Calculations on a neutral Ru vacancy in Nb2MoRu [Fm-3m] (32-atom cell, from the pure elements) with OFR2 (remark: doubtful: it includes the strain energy of another functional's geometry) yield a formation enthalpy of 3.06 eV.
Calculations on WNbVCrC₃ [Pm, monoclinic] with r2SCAN yield an average distance d_avg from V to the 3 nearest atoms of 2.021 Å and an average distance d_avg from Cr to the 3 nearest atoms of 1.996 Å.
Calculations on a neutral aluminum vacancy (4-fold site) in ScNi₂Al₃ [P6₃/mmc, hexagonal] (48-site supercell, all Δμ = 0 relative to the elemental phases) with AM05 (remark: doubtful: it includes the strain energy of another functional's geometry) yield a formation enthalpy of 1.90 eV.
Calculations on ZrCoGe [P4/nmm, tetragonal] with PET-OMat-S (machine-learned potential) yield a G_Hill of 86.63 GPa, a Young's modulus (Voigt–Reuss–Hill average) of 218.2 GPa, an elastic modulus C11 of 235.1 GPa, an elastic modulus C12 of 96.81 GPa, an elastic modulus C13 of 110.7 GPa and an elastic modulus C33 of 257.7 GPa.
Calculations on aluminum on the magnesium site in Mg₂WPd₉ [P4/mmm, tetragonal] (1 of 8 replaced) with PET-OMAD-S (machine-learned potential) yield a substitutional energy of -0.70 eV.
With r2SCAN, we obtain for scandium on the germanium site in A15 Nb₃Ge [Pm-3n, cubic] (dopant: Sc, 12.5%) a density of states within about 0.4 eV of the Fermi energy of 0.950 states/eV per atom.
With PET-MAD-S 1.6 (machine-learned potential), we obtain for a neutral Ba vacancy (site 1 of 3) in Ba5Ga2Sb [Fmmm] (32-atom cell, from the pure elements) (remark: doubtful: it relaxed to a cell whose proportions differ from the given one's by over 8%) a formation enthalpy of 0.52 eV.
With r2SCAN, we obtain for iron on the lead site in scrutinyite (PbO₂) (dopant: Fe, 12.5%) (remark: doubtful: the moment doesn't fit the electron count, so bands are partly filled on this k-mesh) a net spin magnetization integrated over the cell of 3.408 Bohr magnetons and a maximum spin magnetic moment on a single atom of 2.675 Bohr magnetons.
With r2SCAN+rVV10, we obtain for gallium on the iron site in Ba₃Fe₂InO₉ [P-3m1, trigonal] (1 of 4 replaced) a density of states within about 0.4 eV of the Fermi energy of 0.311 states/eV per atom, a spin polarization around the Fermi energy of -19.36 %, a net spin magnetization integrated over the cell of 9.739 Bohr magnetons and a maximum spin magnetic moment on a single atom of 2.768 Bohr magnetons.
With PBEsol, we obtain for boron on the zinc site (site 2 of 3) in Zn₃S₂Se [P2₁, monoclinic] (1 of 12 replaced) a calculated widest DOS gap near the Fermi level E_F of 1.696 eV and a calculated gap between the highest occupied and lowest unoccupied levels of 0.000 eV.
With r2SCAN, we obtain for antimony on the germanium site (site 2 of 11) in Ge₁₁Si₅ [Cm, monoclinic] (dopant: Sb, 4.55%) an a of 26.03 Å, a cell length b of 3.977 Å, a c lattice constant of 6.926 Å, a doped-site bond distance d_avg, averaged over the 4 nearest neighbours of 2.624 Å and a relative change in mean atomic volume of 1.935 %.
Calculations on the (110) face of ZrCuGa [F-43m, cubic] (6.3 Å thick film) with LDA yield a density of states within about 0.2 eV of the Fermi energy of 0.849 states/eV per atom.
With PBEsol, we obtain for SrAsP₂ [P-1, triclinic] a formation energy from the elements of -0.63 eV per atom.
Calculations on Mo₄Cr₃ [I4/mmm, tetragonal] with PBEsol yield a bulk modulus of 274 GPa.
With r2SCAN+D3(BJ)-ATM, we obtain for bromine on the sulfur site in a sheet of Mo₂SSe₂Te (dopant: Br, 16.7%) (remark: doubtful: the cells may be in different spin or electronic states, so their differences needn't come from the stated change) a workfunction of 3.65 eV.
Calculations on Hf2Ru6C [Fm-3m] with PET-OMat-S (machine-learned potential) yield a volume of 14.2 Å³/atom.
With r2SCAN+rVV10, we obtain for the (100) face of W₄MoSi₁₀ [C2/m, monoclinic] (8.3 Å thick film) (remark: doubtful: it includes the strain energy of another functional's geometry) a surface formation energy of 2.90 J m-2.
Calculations on MoPt₇N₁₆ [P-1, triclinic] (dopants on mutually distant sites) with LDA (remark: doubtful: the moment doesn't fit the electron count, so bands are partly filled on this k-mesh) yield a net spin magnetization integrated over the cell of 4.378 Bohr magnetons and a maximum spin magnetic moment on a single atom of 1.723 Bohr magnetons.
With r2SCAN, we obtain for ZrNb₂CN₂ [P-3m1, trigonal] a calculated VBM–CBM gap of 0.00 eV.
With LDA, we obtain for SnBi₃AsS₇ [Cm, monoclinic] (remark: doubtful: it includes the strain energy of another functional's geometry) a formation energy from the elements of -0.45 eV per atom.
With HSE06, we obtain for Pt₈Al [I4/mmm, tetragonal] (remark: doubtful: it includes the strain energy of another functional's geometry) a formation energy from the elements of -0.40 eV per atom.
Calculations on the (100) face of YNbSi [P4/nmm, tetragonal] (9.9 Å thick film) with SOGGA yield a density of states within about 0.2 eV of the Fermi energy of 1.073 states/eV per atom.
Calculations on La₂Rh₂In₃ [C2/m, monoclinic] with MACE-MPA-0 (machine-learned potential) yield a G_Hill of 24.47 GPa, a Young's modulus (Voigt–Reuss–Hill average) of 65.86 GPa, an isotropic Poisson ratio (VRH) of 0.346, a longitudinal wave velocity of the polycrystalline aggregate of 3.544 km/s, a speed of sound (shear waves, polycrystal) of 1.721 km/s and a Debye temperature from elastic wave velocities of 200.2 K.
Calculations on BiAl₃O₆ [C2, monoclinic] with PBEsol yield an ε_∞ (isotropic average) of 3.377 and a zero-frequency electronic refractive index (directional average) of 1.838.